Calculated properties

- monoclinic K₃Sr₂PtO₆ in C2/m, no. 12: r2SCAN meta-GGA 3p orbital population per K atom (occupied states) 5.9, barycentre of the filled part of the K 3p band referenced to the valence band edge Ev -13.34 eV, 5d orbital population per Pt atom (occupied states) 7.4, barycentre of the filled part of the Pt 5d band referenced to the valence band edge Ev -4.11 eV, 2p orbital population per O atom (occupied states) 5.1, barycentre of the filled part of the O 2p band referenced to the valence band edge Ev -2.17 eV
- monoclinic AgIrCl₂F₄ in C2/m, no. 12: r2SCAN meta-GGA 4d orbital population per Ag atom (occupied states) 9.8, barycentre of the filled part of the Ag 4d band referenced to the Fermi energy -1.99 eV, 5d orbital population per Ir atom (occupied states) 6.4, barycentre of the filled part of the Ir 5d band referenced to the Fermi energy -4.19 eV, 3p orbital population per Cl atom (occupied states) 5.3, barycentre of the filled part of the Cl 3p band referenced to the Fermi energy -3.00 eV
- monoclinic GaTaOBr₄ in C2, no. 5: r2SCAN+rVV10 4s orbital population per Ga atom (occupied states) 1.9, barycentre of the filled part of the Ga 4s band referenced to the valence band edge Ev -3.08 eV, 4p orbital population per Ga atom (occupied states) 0.7, barycentre of the filled part of the Ga 4p band referenced to the valence band edge Ev -2.80 eV, 5d orbital population per Ta atom (occupied states) 2.7, barycentre of the filled part of the Ta 5d band referenced to the valence band edge Ev -3.98 eV
- CoNi3Pt12 in P4/mmm: r2SCAN meta-GGA 3d orbital population per Co atom (occupied states) 7.5, barycentre of the filled part of the Co 3d band referenced to the Fermi energy -2.82 eV, 3d orbital population per Ni atom (occupied states) 8.7, barycentre of the filled part of the Ni 3d band referenced to the Fermi energy -2.08 eV, 5d orbital population per Pt atom (occupied states) 8.9, barycentre of the filled part of the Pt 5d band referenced to the Fermi energy -3.63 eV